LAK with a full core hole on r2SCAN geometries predicts that a random O atom in low-density a-InGaZnO4 (ρ = 5.24 g/cm³) (defect-free) (remark: such values missed their lab check; a learned potential made the glass) has an arithmetic mean of the oxygen K-edge onsets of 64 sites (defined at 0.25 Mb, 1 eV spectral broadening, energy axis calibrated with the measured ZnO peak) of 532.04 eV, a lowest site-resolved O K-edge NEXAFS onset (64 sites, threshold of 0.25 Mb, spectra broadened by 1 eV and calibrated to the experimental peak of ZnO) of 531.27 eV, an O K-edge onset (σ = 0.25 Mb, 1 eV broadening, calibrated to expt. ZnO peak, max. of 64 sites) of 533.19 eV, a 1σ spread in the O K-edge onset energy across 64 sites of 0.48 eV, a site-averaged oxygen K-edge X-ray absorption onset for the 6 atoms bound to 2 gallium and 1 zinc (taken at 0.25 Mb after 1 eV broadening and calibration to the experimental peak of ZnO) of 532.59 eV and a mean O K-edge absorption onset over the 3 sites bonded to 3 Ga (cross-section threshold 0.25 Mb, 1 eV broadening, calibrated to the measured ZnO peak) of 533.00 eV.
LAK with a full core hole on r2SCAN geometries predicts that an O atom (neighbours Ga at 1.96 Å (which has 5 O), Ga at 1.96 Å (5 O), In at 2.22 Å (5 O)) in amorphous In-Ga-Zn oxide (In:Ga:Zn = 1:4:1) (defect-free, quenched sample 1, 1 eV broadening, energy scale calibrated to ZnO's measured peak) (remark: such values missed their lab check; a learned potential made the glass) has an oxygen K-edge photoabsorption onset (defined by σ reaching 0.25 Mb) of 531.53 eV, a center of mass of the O K-edge XAS spectrum between 528 and 548 eV of 538.37 eV, a 1st peak energy in O K-XANES (of 3 peaks) of 533.9 eV, a position of the 2nd of 3 oxygen K-edge absorption peaks of 537.6 eV and an energy position of peak 3 of 3 in the O K-edge absorption spectrum of 538.8 eV.
r2SCAN with half a core hole predicts that the O atom (of those within 4 Å) whose 1s level changes most at an O vacancy (charge 0) in amorphous phase of In-Ga-Zn-O with 10:1:1 cation stoichiometry (remark: such values missed their lab check; a learned potential made the glass; some sites may ionize in a larger cell; some sites aren't minima in HSE06; some sites include a lasting rearrangement of the glass) has a mean O K-edge absorption onset over the 8 sites bonded to 4 In (cross-section threshold 0.25 Mb, 1 eV broadening, calibrated to the measured ZnO peak) of 530.89 eV, a mean O K-edge centroid energy for 26 sites (528–548 eV window, 1 eV broadening, calibrated against the experimental ZnO peak) of 538.31 eV, a centroid energy E_c of the O K-edge X-ray absorption spectrum (integration window 528–548 eV, 1 eV broadening, measured ZnO peak as energy calibrant, smallest value for 26 sites) of 537.89 eV, a center of gravity of the O K-edge absorption spectrum between 528 and 548 eV (broadened by 1 eV, calibrated against the measured peak of ZnO, highest of 26 sites) of 539.11 eV, an O K-edge NEXAFS centroid variability between sites (1 SD, n = 26) of 0.30 eV and a center of gravity of the O K-edge absorption between 528 and 548 eV, averaged over the 4 sites with 2 In and 1 Ga nearest neighbors (1 eV broadening, calibrated against the experimental ZnO peak) of 538.64 eV.
r2SCAN with half a core hole gives an O atom (neighbours Ga at 1.90 Å (which has 4 O), Ga at 2.00 Å (5 O), Zn at 2.03 Å (4 O), Zn at 2.09 Å (4 O)) in amorphous Ga-Zn-O with Ga:Zn = 1:2 (undefected host, quenched structure no. 4, broadening width 1 eV, energies corrected to reproduce the experimental peak in ZnO) (remark: such values missed their lab check; a learned potential made the glass) an oxygen K-edge photoabsorption onset (defined by σ reaching 0.25 Mb) of 532.38 eV, a center of mass of the O K-edge XAS spectrum between 528 and 548 eV of 539.26 eV, a 1st peak energy in O K-XANES (of 3 peaks) of 534.5 eV, a position of the 2nd of 3 oxygen K-edge absorption peaks of 537.9 eV and an energy position of peak 3 of 3 in the O K-edge absorption spectrum of 540.7 eV.
LAK with a full core hole on r2SCAN geometries gives an O atom (neighbours Ga at 1.86 Å (which has 6 O), Ga at 1.96 Å (6 O), In at 2.10 Å (6 O), Ga at 2.16 Å (5 O)) in amorphous In-Ga oxide (In:Ga = 1:2) (defect-free, quenched sample 1, 1 eV broadening, energy scale calibrated to ZnO's measured peak) (remark: such values missed their lab check; a learned potential made the glass) an oxygen K-edge photoabsorption onset (defined by σ reaching 0.25 Mb) of 532.45 eV, a center of mass of the O K-edge XAS spectrum between 528 and 548 eV of 539.53 eV, a 1st peak energy in O K-XANES (of 3 peaks) of 534.8 eV, a position of the 2nd of 3 oxygen K-edge absorption peaks of 540.7 eV and an energy position of peak 3 of 3 in the O K-edge absorption spectrum of 543.9 eV.
r2SCAN with a full core hole gives an O atom (of a hydroxyl; neighbours Zn at 2.07 Å (which has 4 O), In at 2.13 Å (6 O), In at 2.19 Å (5 O); H at 0.998 Å; 1.0 Å from the defect) at interstitial H (charge +1; as a hydroxyl; nearest metals Zn at 2.4 Å, Zn at 2.4 Å, In at 2.5 Å, In at 2.6 Å and Ga at 2.7 Å) in amorphous phase of In-Ga-Zn-O with 2:1:2 cation stoichiometry (broadening of 1 eV, energy axis shifted so the ZnO peak matches experiment) (remark: such values missed their lab check; a learned potential made the glass) an oxygen K-edge photoabsorption onset (defined by σ reaching 0.25 Mb) of 533.90 eV, a center of mass of the O K-edge XAS spectrum between 528 and 548 eV of 539.61 eV, a 1st peak energy in O K-XANES (of 3 peaks) of 535.3 eV, a position of the 2nd of 3 oxygen K-edge absorption peaks of 539.0 eV and an energy position of peak 3 of 3 in the O K-edge absorption spectrum of 546.6 eV.
r2SCAN with a full core hole gives an O atom (neighbours Ga at 1.95 Å (which has 5 O), Zn at 2.11 Å (3 O), In at 2.34 Å (5 O), In at 2.36 Å (6 O), In at 2.46 Å (5 O); 2.1 Å from the defect) at an O vacancy (charge 0; the missing O was bonded to 2 In and 1 Zn; nearest metals Zn at 1.3 Å, In at 2.1 Å, In at 2.2 Å, Ga at 2.9 Å and Ga at 3.0 Å) in amorphous phase of In-Ga-Zn-O with 2:1:3 cation stoichiometry (broadening of 1 eV, energy axis shifted so the ZnO peak matches experiment) (remark: such values missed their lab check; a learned potential made the glass) an oxygen K-edge photoabsorption onset (defined by σ reaching 0.25 Mb) of 531.54 eV, a center of mass of the O K-edge XAS spectrum between 528 and 548 eV of 538.55 eV, a 1st peak energy in O K-XANES (of 3 peaks) of 533.0 eV, a position of the 2nd of 3 oxygen K-edge absorption peaks of 538.0 eV and an energy position of peak 3 of 3 in the O K-edge absorption spectrum of 546.0 eV.
LAK with a full core hole on r2SCAN geometries gives an O atom (neighbours Zn at 1.92 Å (which has 4 O), In at 2.08 Å (5 O), Zn at 2.14 Å (4 O), In at 2.20 Å (6 O)) in amorphous In-Zn oxide (In:Zn = 1:2) (defect-free, quenched sample 2, 1 eV broadening, energy scale calibrated to ZnO's measured peak) (remark: such values missed their lab check; a learned potential made the glass) an oxygen K-edge photoabsorption onset (defined by σ reaching 0.25 Mb) of 531.52 eV, a center of mass of the O K-edge XAS spectrum between 528 and 548 eV of 538.54 eV, a 1st peak energy in O K-XANES (of 4 peaks) of 533.7 eV, a position of the 2nd of 4 oxygen K-edge absorption peaks of 536.1 eV, an energy position of peak 3 of 4 in the O K-edge absorption spectrum of 538.7 eV and an O K-edge XANES peak energy (peak 4 of 4) of 543.0 eV.
r2SCAN with half a core hole predicts that an O atom (neighbours Ga at 1.89 Å (which has 4 O), Ga at 1.90 Å (4 O), Ga at 1.99 Å (4 O), Zn at 2.48 Å (4 O); 2.62 Å from the defect) at an O vacancy (charge +2; the missing O was bonded to 1 Ga and 3 Zn; nearest metals Ga at 2.2 Å, Zn at 2.7 Å, Zn at 2.8 Å, Zn at 2.8 Å and Zn at 3.1 Å) in amorphous Ga-Zn-O with Ga:Zn = 1:1 (broadening of 1 eV, energy axis shifted so the ZnO peak matches experiment) (remark: such values missed their lab check; a learned potential made the glass; includes a lasting rearrangement of the glass) has an oxygen K-edge photoabsorption onset (defined by σ reaching 0.25 Mb) of 533.19 eV, a center of mass of the O K-edge XAS spectrum between 528 and 548 eV of 538.70 eV, a 1st peak energy in O K-XANES (of 2 peaks) of 535.3 eV and a position of the 2nd of 2 oxygen K-edge absorption peaks of 537.4 eV.
r2SCAN with half a core hole predicts that a random O atom in amorphous In-Zn-O with In:Zn = 1:5 (defect-free) (remark: such values missed their lab check; a learned potential made the glass) has an arithmetic mean of the oxygen K-edge onsets of 48 sites (defined at 0.25 Mb, 1 eV spectral broadening, energy axis calibrated with the measured ZnO peak) of 531.65 eV, a lowest site-resolved O K-edge NEXAFS onset (48 sites, threshold of 0.25 Mb, spectra broadened by 1 eV and calibrated to the experimental peak of ZnO) of 530.92 eV, an O K-edge onset (σ = 0.25 Mb, 1 eV broadening, calibrated to expt. ZnO peak, max. of 48 sites) of 532.35 eV, a 1σ spread in the O K-edge onset energy across 48 sites of 0.35 eV, a site-averaged oxygen K-edge X-ray absorption onset for the 6 atoms bound to 2 indium and 2 zinc (taken at 0.25 Mb after 1 eV broadening and calibration to the experimental peak of ZnO) of 531.44 eV and a site-averaged oxygen K-edge X-ray absorption onset for the 4 atoms bound to 1 indium and 2 zinc (taken at 0.25 Mb after 1 eV broadening and calibration to the experimental peak of ZnO) of 531.10 eV.
r2SCAN with half a core hole predicts that an O atom (neighbours Ga at 1.83 Å (which has 4 O), Ga at 1.93 Å (5 O), Ga at 1.94 Å (5 O)) in amorphous Ga-Zn-O with Ga:Zn = 5:1 (undefected host, quenched structure no. 8, broadening width 1 eV, energies corrected to reproduce the experimental peak in ZnO) (remark: such values missed their lab check; a learned potential made the glass) has an oxygen K-edge photoabsorption onset (defined by σ reaching 0.25 Mb) of 532.95 eV, a center of mass of the O K-edge XAS spectrum between 528 and 548 eV of 539.68 eV, a 1st peak energy in O K-XANES (of 2 peaks) of 535.5 eV and a position of the 2nd of 2 oxygen K-edge absorption peaks of 541.5 eV.
r2SCAN with half a core hole gives an O atom (neighbours Ga at 1.80 Å (which has 4 O), Zn at 1.89 Å (4 O), Zn at 1.95 Å (4 O)) in amorphous phase of In-Ga-Zn-O with 1:3:6 cation stoichiometry (undefected host, quenched structure no. 8, broadening width 1 eV, energies corrected to reproduce the experimental peak in ZnO) (remark: such values missed their lab check; a learned potential made the glass) an oxygen K-edge photoabsorption onset (defined by σ reaching 0.25 Mb) of 532.35 eV, a center of mass of the O K-edge XAS spectrum between 528 and 548 eV of 539.25 eV, a 1st peak energy in O K-XANES (of 4 peaks) of 535.0 eV, a position of the 2nd of 4 oxygen K-edge absorption peaks of 537.6 eV, an energy position of peak 3 of 4 in the O K-edge absorption spectrum of 540.8 eV and an O K-edge XANES peak energy (peak 4 of 4) of 545.5 eV.